First-principles data

| Formula | Symmetry | Theory | Result |
|---|---|---|---|
| C4H8ClN | P21/c | r²SCAN+rVV10 | magnitude of e²qQ/h at the Cl site 4.57 MHz; max. NQR freq. (Cl) 2.52 MHz |
| ScRb3Sb2Te6 | C2/m, #12 | r²SCAN+rVV10 | average Bader charge of Rb 0.76 e; average Bader charge of Sc 1.71 e; average Bader charge of Sb 0.74 e; average Bader charge of Te -0.91 e |